Calculated properties

Crystal & Space group & System & Functional & Remark & E − E(R3m ordering) [meV/atom] \\
\hline
TaSSe & No. 5 & - & MACE-MPA-0 (machine-learned potential) & doubtful: it includes the strain energy of another functional's geometry & -3.679 \\
GaAlAs$_{2}$ & No. 216 & - & PBE0 & doubtful: it includes the strain energy of another functional's geometry & 0.016 \\
TiSiC2 & Ima2 & - & PBE & doubtful: it includes the strain energy of another functional's geometry & 27.98 \\
Y$_{3}$Sc$_{4}$N$_{7}$ & No. 166 & R$\bar{3}$m ordering, 43% unlike pairs & SCAN & doubtful: it includes the strain energy of another functional's geometry & -1.473 \\
Al$_{2}$NP & No. 115 & Pm ordering, 67% unlike pairs & revPBE+D3(BJ) & doubtful: it includes the strain energy of another functional's geometry & -66.83 \\
CuAu-ordered InGaSb$_{2}$ & - & - & PBEsol & - & -6.073 \\
GaB$_{3}$SbAs$_{3}$ & No. 160 & Cm ordering, 50% unlike pairs & PBEsol & - & -0.001 \\
SbAs & No. 5 & - & MACE-MPA-0 (machine-learned potential) & doubtful: it relaxed to a cell whose proportions differ from the given one's by over 8% & 37.13 \\
CdHgS$_{2}$ & No. 216 & - & MACE-MPA-0+D3(BJ) (machine-learned potential) & - & 0.089 \\